Q: What does r2SCAN+rVV10 give for a Ti adatom on Rh(110) (remark: this method missed its lab check on barriers; the adatom is metastable, as it's lower once it enters or rearranges the surface; the slab's magnetism may be an artefact)?
A: The E_a for hopping along the fast-diffusion direction is 0.056 eV, the surface migration energy by the hopping mechanism, second easiest direction is 1.204 eV and the exchange diffusion barrier with a surface atom is 0.217 eV.

Task: estimate the r2SCAN+rVV10 result for a single Pt adatom on Al(111) under 3% of biaxial compression (remark: not checked against measurements).
Answer: E_a for hopping along the fast-diffusion direction 0.115 eV and exchange diffusion barrier with a surface atom 0.458 eV

Task: estimate the RPBE result for a W adatom on Nb(110) (remark: the same calculation in r2SCAN+rVV10 missed its lab check on barriers).
Answer: E_a for hopping along the fast-diffusion direction 0.523 eV

Task: estimate the RPBE result for an individual W ad-atom on W(110) whose topmost layer has one in four atoms replaced by Au (remark: not checked against measurements; the added element's arrangement is assumed).
Answer: E_a for hopping along the fast-diffusion direction 1.586 eV

Task: estimate the r2SCAN+rVV10 result for a single adatom of Mn on a one-layer-thick MoTe2 sheet (remark: this method missed its lab check on barriers).
Answer: E_a for hopping along the fast-diffusion direction 0.247 eV

Task: estimate the r2SCAN+rVV10 result for a single Au adatom on bare α-quartz SiO2(0001), closed by siloxane bridges (remark: this method missed its lab check on barriers).
Answer: E_a for hopping along the fast-diffusion direction 0.053 eV

Q: What does DFT (PBEsol) give for an Y adatom on Pd(111) (remark: the same calculation in r2SCAN+rVV10 missed its lab check on barriers)?
A: The E_a for hopping along the fast-diffusion direction is 0.115 eV.

Task: estimate the r2SCAN+rVV10 result for a Ta adatom on Mo(211) (remark: this method missed its lab check on barriers; the slab's magnetism may be an artefact).
Answer: E_a for hopping along the fast-diffusion direction 0.525 eV and surface migration energy by the hopping mechanism, second easiest direction 2.810 eV

Q: What does r2SCAN+rVV10 give for a single Au adatom on Ru(0001) under 3% of biaxial tension (remark: not checked against measurements)?
A: The E_a for hopping along the fast-diffusion direction is 0.122 eV.

Task: estimate the rev-vdW-DF2 result for a single Zn adatom on bare monoclinic HfO2(-111) (remark: the same calculation in r2SCAN+rVV10 missed its lab check on barriers; the search for paths was incomplete).
Answer: E_a for hopping along the fast-diffusion direction 0.095 eV and surface migration energy by the hopping mechanism, second easiest direction 0.133 eV

Task: estimate the rev-vdW-DF2 result for an individual fluorine adatom on the surface of monolayer 1T-SnS2 (remark: the same calculation in r2SCAN+rVV10 missed its lab check on barriers; the program warned about an electronic state).
Answer: E_a for hopping along the fast-diffusion direction 0.407 eV

Task: estimate the r2SCAN+rVV10 result for an Au adatom on Fe(100) (remark: this method missed its lab check on barriers).
Answer: E_a for hopping along the fast-diffusion direction 0.608 eV and exchange diffusion barrier with a surface atom 0.991 eV

Task: estimate the r2SCAN+rVV10 result for a single Hf adatom on Ag(100) (remark: this method missed its lab check on barriers).
Answer: E_a for hopping along the fast-diffusion direction 0.732 eV and exchange diffusion barrier with a surface atom 0.363 eV

Q: What does RPBE give for an Ir adatom on Au(100) (remark: the same calculation in r2SCAN+rVV10 missed its lab check on barriers; the adatom is metastable, as it's lower once it enters or rearranges the surface; functionals disagree on its spin)?
A: The E_a for hopping along the fast-diffusion direction is 1.399 eV and the exchange diffusion barrier with a surface atom is 0.064 eV.

Task: estimate the DFT (PBEsol) result for S single adatom on wurtzite-structure ZnO (10-10), no adsorbates (remark: the same calculation in r2SCAN+rVV10 missed its lab check on barriers; assumes that the spin changes freely along the path).
Answer: E_a for hopping along the fast-diffusion direction 1.363 eV and surface migration energy by the hopping mechanism, second easiest direction 1.363 eV

Task: estimate the r2SCAN+rVV10 result for a single Al adatom on monolayer 1T-PtS2 (remark: this method missed its lab check on barriers; the adatom is metastable, as it's lower once it enters or rearranges the surface; it may sink or react before it hops; a lower route may have been missed; may depend on the cell and k-mesh).
Answer: E_a for hopping along the fast-diffusion direction 0.542 eV

Q: What does HSE06//r2SCAN+rVV10 give for one Si adatom on a diamond(111) surface whose top C atoms each carry one H (remark: the same calculation in r2SCAN+rVV10 missed its lab check on barriers)?
A: The E_a for hopping along the fast-diffusion direction is 0.065 eV.

Task: estimate the r2SCAN+rVV10 result for a single Os adatom on bare InP(110) (remark: this method missed its lab check on barriers; a lower site may have been missed; the adatom is metastable, as it's lower once it enters or rearranges the surface; it may sink or react before it hops; assumes that the spin changes freely along the path).
Answer: E_a for hopping along the fast-diffusion direction 1.185 eV

Task: estimate the HSE06//r2SCAN+rVV10 result for a single adatom of Au on a one-layer-thick MoSe2 sheet (remark: the same calculation in r2SCAN+rVV10 missed its lab check on barriers).
Answer: E_a for hopping along the fast-diffusion direction 0.014 eV

Task: estimate the DFT (PBEsol) result for an isolated Pd adatom on clean m-ZrO2(-111) (remark: the same calculation in r2SCAN+rVV10 missed its lab check on barriers).
Answer: E_a for hopping along the fast-diffusion direction 0.596 eV and surface migration energy by the hopping mechanism, second easiest direction 0.676 eV

Q: What does DFT (PBEsol) give for a single Ag adatom on bare rutile TiO2(110) (remark: the same calculation in r2SCAN+rVV10 missed its lab check on barriers; the search for paths was incomplete; a saddle lies slightly off the traced path; depends on the slab's thickness)?
A: The E_a for hopping along the fast-diffusion direction is 0.209 eV and the surface migration energy by the hopping mechanism, second easiest direction is 0.518 eV.

Task: estimate the rev-vdW-DF2 result for an individual aluminum adatom on the surface of monolayer 1T-ZrS2 (remark: the same calculation in r2SCAN+rVV10 missed its lab check on barriers).
Answer: E_a for hopping along the fast-diffusion direction 0.187 eV

Q: What does rev-vdW-DF2 give for a single Au adatom on bare NiAl(110) (remark: the same calculation in r2SCAN+rVV10 missed its lab check on barriers)?
A: The E_a for hopping along the fast-diffusion direction is 0.287 eV.

Q: What does RPBE give for a Pd adatom on Pt(100) (remark: the same calculation in r2SCAN+rVV10 missed its lab check on barriers)?
A: The E_a for hopping along the fast-diffusion direction is 0.722 eV and the exchange diffusion barrier with a surface atom is 0.601 eV.

Task: estimate the DFT (PBEsol) result for a Na adatom on Ir(100) (remark: the same calculation in r2SCAN+rVV10 missed its lab check on barriers).
Answer: E_a for hopping along the fast-diffusion direction 0.136 eV

Q: What does DFT (PBEsol) give for V₁/h-BN monolayer (single adatom) (remark: the same calculation in r2SCAN+rVV10 missed its lab check on barriers)?
A: The E_a for hopping along the fast-diffusion direction is 0.264 eV.

Task: estimate the r2SCAN+rVV10 result for a single W adatom on Cu(111) with Ru in a quarter of its top layer (remark: not checked against measurements; the adatom is metastable, as it's lower once it enters or rearranges the surface; the slab's magnetism may be an artefact; the added element's arrangement is assumed).
Answer: E_a for hopping along the fast-diffusion direction 0.531 eV and exchange diffusion barrier with a surface atom 0.960 eV

Q: What does rev-vdW-DF2 give for Bi/β-Mo2N(001) (single adatom, clean surface) (remark: the same calculation in r2SCAN+rVV10 missed its lab check on barriers)?
A: The E_a for hopping along the fast-diffusion direction is 1.456 eV.

Task: estimate the rev-vdW-DF2 result for S/W2N(001) (single adatom, clean surface, tetragonal β-Mo2N structure type) (remark: the same calculation in r2SCAN+rVV10 missed its lab check on barriers; the surface is metastable, as it has a lower form).
Answer: E_a for hopping along the fast-diffusion direction 1.297 eV and surface migration energy by the hopping mechanism, second easiest direction 1.643 eV

Task: estimate the r2SCAN+rVV10 result for one Mg atom adsorbed on θ-TaN(0001) with NH occupying every site of the next N layer (remark: this method missed its lab check on barriers; the program warned about an electronic state; the slab's magnetism may be an artefact; an idealized termination).
Answer: E_a for hopping along the fast-diffusion direction 0.692 eV

Task: estimate the r2SCAN+rVV10 result for a single adsorbed silver atom on (111)-oriented nickel strained 1.5% in biaxial tension (remark: not checked against measurements).
Answer: E_a for hopping along the fast-diffusion direction 0.063 eV

Q: What does RPBE give for an individual W adatom on top of the second pseudomorphic W layer on Ta(110) (remark: not checked against measurements; the added element's arrangement is assumed)?
A: The E_a for hopping along the fast-diffusion direction is 0.981 eV.